Calculations on the aqueous conversion of [ZrCl(OH)2(H2O)3]⁺ (distorted octahedral, singlet) to [ZrCl(OH)2(H2O)5]⁺ (dodecahedral, singlet) (reaction balanced with liquid water) with LC-ωPBE-D3(BJ)/SMD//B3LYP-D4 with no outer waters (remark: not checked against measurements) yield a ΔG°(25 °C) of 38.4 kJ/mol. Calculations on the aqueous conversion of [NiCl4(H2O)2]²⁻ (octahedral, triplet) to [NiCl4(H2O)]²⁻ (square pyramidal, triplet) (reaction balanced with liquid water) with ωB97M-V/SMD//B3LYP-D4 with no outer waters (remark: not checked against measurements; a species may have a lower form) yield a ΔG°(25 °C) of -5.0 kJ/mol. With PBE0-D3(BJ)/SMD//B3LYP-D4 with no outer waters, we obtain for the aqueous conversion of [Cu(C2H3N3)(H2O)2]⁺ (distorted T-shaped, singlet, ligand bound by 1 ring N, protonated at ring N) to [Cu(C2H3N3)(H2O)]⁺ (linear, singlet, ligand bound by 1 ring N, protonated at ring N) (balanced by liquid water; ligand, in any protonation state: 1,2,4-triazole) (remark: not checked against measurements) a ΔG°(25 °C) of -2.9 kJ/mol. Calculations on the aqueous conversion of [Zn(HO2)(OH)(H2O)3] (distorted trigonal bipyramidal, singlet, ligand bound by 1 O, protonated at O) to [Zn(H2O2)(OH)2(H2O)] (tetrahedral, singlet, ligand bound by 1 OH, protonated at O and coordinated O) (balanced by liquid water; ligand, in any protonation state: peroxide) with LC-ωPBE-D3(BJ)/SMD//B3LYP-D4 with no outer waters (remark: not checked against measurements) yield a ΔG°(25 °C) of -3.1 kJ/mol. With PBE0-D3(BJ)/SMD//B3LYP-D4 with no outer waters, we obtain for the aqueous conversion of [TeO(C2O4)(OH)3]⁻ (distorted octahedral, singlet, ligand bound by 2 carboxyl O) to [Te(C2O4)(OH)5]⁻ (octahedral, singlet, ligand bound by 1 carboxyl O) (balanced by liquid water; ligand, in any protonation state: oxalate) (remark: not checked against measurements) a ΔG°(25 °C) of 13.5 kJ/mol. With ωB97M-V/SMD//B3LYP-D4 with 12 explicit outer waters and a learned potential's vibrations, we obtain for the aqueous conversion of [FeCl2(OH)(H2O)2] (trigonal bipyramidal, sextet) to [FeCl2(OH)(H2O)3] (octahedral, sextet) (reaction balanced with liquid water) (remark: not checked against measurements; unsure by about 10 kJ/mol) a ΔG°(25 °C) of 5.0 kJ/mol. Calculations on the aqueous conversion of [Ru(SO4)(OH)(H2O)4] (octahedral, doublet, ligand bound by 1 sulfuryl O) to [Ru(SO4)(OH)(H2O)3] (octahedral, doublet, ligand bound by 2 sulfuryl O) (balanced by liquid water; ligand, in any protonation state: sulfate) with ωB97M-V/SMD//B3LYP-D4 with no outer waters (remark: not checked against measurements) yield a ΔG°(25 °C) of 11.0 kJ/mol. Calculations on the aqueous conversion of [VF4(H2O)2]⁻ (octahedral, triplet) to [VF4(H2O)]⁻ (trigonal bipyramidal, triplet) (reaction balanced with liquid water) with ωB97M-V/SMD//B3LYP-D4 with no outer waters (remark: not checked against measurements) yield a ΔG°(25 °C) of 11.2 kJ/mol. With r2SCAN-D4/SMD//B3LYP-D4 with no outer waters, we obtain for the aqueous conversion of [AsO2(C2H3O2)(OH)]⁻ (distorted tetrahedral, singlet, ligand bound by 1 carboxyl O) to [As(C2H3O2)(OH)5]⁻ (octahedral, singlet, ligand bound by 1 carboxyl O) (balanced by liquid water; ligand, in any protonation state: acetate) (remark: not checked against measurements) a ΔG°(25 °C) of 11.2 kJ/mol. With PBE0-D3(BJ)/SMD//B3LYP-D4 with no outer waters, we obtain for the aqueous conversion of [Co(C3H5NO2S)(H2O)3] (octahedral, quartet, ligand bound by 1 amine N, 1 carboxyl O and 1 thiol S) to [Co(C3H5NO2S)(H2O)4] (octahedral, quartet, ligand bound by 1 amine N and 1 thiol S) (balanced by liquid water; ligand, in any protonation state: L-cysteinate) (remark: not checked against measurements) a ΔG°(25 °C) of 15.8 kJ/mol. With ωB97M-V/SMD//B3LYP-D4 with no outer waters, we obtain for the aqueous conversion of [Ba(C5H7O2)(H2O)7]⁺ (distorted tricapped trigonal prismatic, singlet, ligand bound by 2 carbonyl O) to [Ba(C5H7O2)(H2O)5]⁺ (capped octahedral, singlet, ligand bound by 2 carbonyl O) (balanced by liquid water; ligand, in any protonation state: acetylacetonate) (remark: not checked against measurements) a ΔG°(25 °C) of -1.7 kJ/mol. With LC-ωPBE-D3(BJ)/SMD//B3LYP-D4 with no outer waters, we obtain for the aqueous conversion of [Ni(C7H5O2)(H2O)5]⁺ (octahedral, triplet, ligand bound by 1 carboxyl O) to [Ni(C7H5O2)(H2O)4]⁺ (octahedral, triplet, ligand bound by 2 carboxyl O) (balanced by liquid water; ligand, in any protonation state: benzoate) (remark: not checked against measurements) a ΔG°(25 °C) of 4.4 kJ/mol. Calculations on the aqueous conversion of [Co(C2H7NO)2(H2O)2]²⁺ (octahedral, quartet, ligand bound by 2 alcohol OH and 2 amine N, protonated at coordinated alcohol O ×2) to [Co(C2H7NO)2(H2O)4]²⁺ (octahedral, quartet, ligand bound by 2 amine N, protonated at alcohol O ×2) (balanced by liquid water; ligand, in any protonation state: ethanolamine) with ωB97M-V/SMD//B3LYP-D4 with 12 explicit outer waters and a learned potential's vibrations (remark: not checked against measurements; unsure by about 10 kJ/mol) yield a ΔG°(25 °C) of 46.0 kJ/mol. Calculations on the aqueous conversion of [PbCl3]⁻ (trigonal pyramidal, singlet) to [PbCl3(H2O)]⁻ (seesaw, singlet) (reaction balanced with liquid water) with LC-ωPBE-D3(BJ)/SMD//B3LYP-D4 with no outer waters (remark: not checked against measurements) yield a ΔG°(25 °C) of 28.9 kJ/mol. Calculations on the aqueous conversion of [Bi(NH3)5(H2O)2]³⁺ (distorted pentagonal bipyramidal, singlet) to [Bi(NH3)5]³⁺ (square pyramidal, singlet) (balanced by liquid water) with PBE0-D3(BJ)/SMD//B3LYP-D4 with no outer waters (remark: not checked against measurements) yield a ΔG°(25 °C) of -9.6 kJ/mol. With LC-ωPBE-D3(BJ)/SMD//B3LYP-D4 with no outer waters, we obtain for the aqueous conversion of [Ga(C6H5O7)(OH)(H2O)2]⁻ (octahedral, singlet, ligand bound by 1 alcohol O and 2 carboxyl O, protonated at carboxyl O) to [Ga(C6H6O7)(OH)2]⁻ (tetrahedral, singlet, ligand bound by 1 alcohol O and 1 carboxyl O, protonated at carboxyl O ×2) (balanced by liquid water; ligand, in any protonation state: citrate) (remark: not checked against measurements) a ΔG°(25 °C) of 1.1 kJ/mol. Calculations on the aqueous conversion of [AlF3(H2O)3] (octahedral, singlet) to [AlF3(H2O)2] (trigonal bipyramidal, singlet) (balanced by liquid water) with PBE0-D3(BJ)/SMD//B3LYP-D4 with no outer waters (remark: not checked against measurements) yield a ΔG°(25 °C) of -2.6 kJ/mol. With LC-ωPBE-D3(BJ)/SMD//B3LYP-D4 with no outer waters, we obtain for the aqueous conversion of [Ni(C2H7NO)2(H2O)2]²⁺ (octahedral, triplet, ligand bound by 2 alcohol OH and 2 amine N, protonated at coordinated alcohol O ×2) to [Ni(C2H7NO)2(H2O)3]²⁺ (octahedral, triplet, ligand bound by 1 alcohol OH and 2 amine N, protonated at alcohol O and coordinated alcohol O) (balanced by liquid water; ligand, in any protonation state: ethanolamine) (remark: not checked against measurements) a ΔG°(25 °C) of 19.9 kJ/mol. With LC-ωPBE-D3(BJ)/SMD//B3LYP-D4 with no outer waters, we obtain for the aqueous conversion of [La(C6H4O2)(H2O)7]⁺ (capped square antiprismatic, singlet, ligand bound by 2 phenolic O) to [La(C6H4O2)(H2O)6]⁺ (dodecahedral, singlet, ligand bound by 2 phenolic O) (balanced by liquid water; ligand, in any protonation state: catecholate) (remark: not checked against measurements) a ΔG°(25 °C) of -1.2 kJ/mol. With ωB97M-V/SMD//B3LYP-D4 with no outer waters, we obtain for the aqueous conversion of [Sn(C2H8NO)(OH)(H2O)3]²⁺ (roughly square pyramidal, singlet, ligand bound by 1 alcohol OH, protonated at amine N and coordinated alcohol O) to [Sn(C2H7NO)(H2O)3]²⁺ (square pyramidal, singlet, ligand bound by 1 alcohol OH and 1 amine N, protonated at coordinated alcohol O) (balanced by liquid water; ligand, in any protonation state: ethanolamine) (remark: not checked against measurements) a ΔG°(25 °C) of -5.0 kJ/mol. Calculations on the aqueous conversion of [BiCl3(H2O)3] (octahedral, singlet) to [BiCl3(H2O)5] (square antiprismatic, singlet) (reaction balanced with liquid water) with ωB97M-V/SMD//B3LYP-D4 with 12 explicit outer waters and a learned potential's vibrations (remark: not checked against measurements; unsure by about 10 kJ/mol) yield a ΔG°(25 °C) of 17.0 kJ/mol. Calculations on the aqueous conversion of [VCl(OH)(H2O)4]⁺ (octahedral, triplet) to [VCl(OH)(H2O)3]⁺ (trigonal bipyramidal, triplet) (reaction balanced with liquid water) with ωB97M-V/SMD//B3LYP-D4 with no outer waters (remark: not checked against measurements) yield a ΔG°(25 °C) of 23.4 kJ/mol. Calculations on the aqueous conversion of [YCl2(OH)(H2O)4] (pentagonal bipyramidal, singlet) to [YCl2(OH)(H2O)3] (octahedral, singlet) (reaction balanced with liquid water) with PBE0-D3(BJ)/SMD//B3LYP-D4 with no outer waters (remark: not checked against measurements) yield a ΔG°(25 °C) of -6.0 kJ/mol. With ωB97M-V/SMD//B3LYP-D4 with 12 explicit outer waters and a learned potential's vibrations, we obtain for the aqueous conversion of [Bi(NH3)2(H2O)6]³⁺ (dodecahedral, singlet) to [Bi(NH3)2(H2O)5]³⁺ (pentagonal bipyramidal, singlet) (reaction balanced with liquid water) (remark: not checked against measurements; unsure by about 10 kJ/mol) a ΔG°(25 °C) of 15.0 kJ/mol. Calculations on the aqueous conversion of [In(C3H3NS)(H2O)5]³⁺ (octahedral, singlet, ligand bound by 1 ring N) to [In(C3H3NS)(H2O)6]³⁺ (pentagonal bipyramidal, singlet, ligand bound by 1 ring N) (balanced by liquid water; ligand, in any protonation state: thiazole) with LC-ωPBE-D3(BJ)/SMD//B3LYP-D4 with no outer waters (remark: not checked against measurements) yield a ΔG°(25 °C) of 24.2 kJ/mol. Calculations on the aqueous conversion of [Co(CHN4)(H2O)5]⁺ (octahedral, quartet, ligand bound by 1 ring N) to [Co(CHN4)(H2O)4]⁺ (trigonal bipyramidal, quartet, ligand bound by 1 ring N) (balanced by liquid water; ligand, in any protonation state: tetrazolate) with PBE0-D3(BJ)/SMD//B3LYP-D4 with no outer waters (remark: not checked against measurements) yield a ΔG°(25 °C) of 14.7 kJ/mol. Calculations on the aqueous conversion of [MoO2(C3H3O4)(OH)(H2O)] (octahedral, singlet, ligand bound by 2 carboxyl O, protonated at carboxyl O) to [MoO2(C3H3O4)(OH)(H2O)2] (octahedral, singlet, ligand bound by 1 carboxyl O, protonated at carboxyl O) (balanced by liquid water; ligand, in any protonation state: malonate) with ωB97M-V/SMD//B3LYP-D4 with 12 explicit outer waters and a learned potential's vibrations (remark: not checked against measurements; unsure by about 10 kJ/mol) yield a ΔG°(25 °C) of 3.0 kJ/mol. Calculations on the aqueous conversion of [WO2(C3H2O4)(OH)2]²⁻ (distorted octahedral, singlet, ligand bound by 2 carboxyl O) to [WO3(C3H2O4)]²⁻ (trigonal bipyramidal, singlet, ligand bound by 2 carboxyl O) (balanced by liquid water; ligand, in any protonation state: malonate) with PBE0-D3(BJ)/SMD//B3LYP-D4 with no outer waters (remark: not checked against measurements) yield a ΔG°(25 °C) of 7.5 kJ/mol. With LC-ωPBE-D3(BJ)/SMD//B3LYP-D4 with no outer waters, we obtain for the aqueous conversion of [WO3(C6H4O2)(H2O)]²⁻ (distorted octahedral, singlet, ligand bound by 2 phenolic O) to [WO3(C6H4O2)]²⁻ (trigonal bipyramidal, singlet, ligand bound by 2 phenolic O) (balanced by liquid water; ligand, in any protonation state: catecholate) (remark: not checked against measurements) a ΔG°(25 °C) of -11.9 kJ/mol. Calculations on the aqueous conversion of [Hg(C2H5NO2)(OH)]⁺ (distorted T-shaped, singlet, ligand bound by 1 amine N and 1 carboxyl O, protonated at carboxyl O) to [Hg(C2H5NO2)(OH)(H2O)]⁺ (T-shaped, singlet, ligand bound by 1 carboxyl O, protonated at amine N) (balanced by liquid water; ligand, in any protonation state: glycinate) with LC-ωPBE-D3(BJ)/SMD//B3LYP-D4 with no outer waters (remark: not checked against measurements) yield a ΔG°(25 °C) of 13.7 kJ/mol. Calculations on the aqueous conversion of [Fe(CN)(H2O)5]²⁺ (octahedral, sextet, ligand bound by 1 C) to [Fe(HCN)(OH)(H2O)4]²⁺ (octahedral, sextet, ligand bound by 1 N, protonated at C) (balanced by liquid water; ligand, in any protonation state: cyanide) with LC-ωPBE-D3(BJ)/SMD//B3LYP-D4 with no outer waters (remark: not checked against measurements) yield a ΔG°(25 °C) of -19.0 kJ/mol. Calculations on the aqueous conversion of [In(C6H4O2)(H2O)4]⁺ (octahedral, singlet, ligand bound by 2 phenolic O) to [In(C6H5O2)(OH)(H2O)4]⁺ (octahedral, singlet, ligand bound by 1 phenolic O, protonated at phenolic O) (balanced by liquid water; ligand, in any protonation state: catecholate) with ωB97M-V/SMD//B3LYP-D4 with 12 explicit outer waters and a learned potential's vibrations (remark: not checked against measurements; unsure by about 10 kJ/mol) yield a ΔG°(25 °C) of 34.0 kJ/mol.